Computed values

Q: What does PBEsol give for Cr2AgS4 (C2/m)?
A: The lowest Γ-point phonon frequency excluding acoustic modes (imaginary reported as negative) is 61.78 1/cm.

Q: What does PET-OMat-S (machine-learned potential) give for Zr2CoNi (P21/m)?
A: The lowest Γ-point phonon frequency excluding acoustic modes (imaginary reported as negative) is 95.07 1/cm.

Task: estimate the PBEsol result for RbTlZn2Sb2 (P-3m1).
Answer: lowest Γ-point phonon frequency excluding acoustic modes (imaginary reported as negative) 38.86 1/cm

Q: What does MACE-MPA-0+D3(BJ) (machine-learned potential) give for Hf2Pt2AlSb (I-42d)?
A: The lowest Γ-point phonon frequency excluding acoustic modes (imaginary reported as negative) is 89.14 1/cm.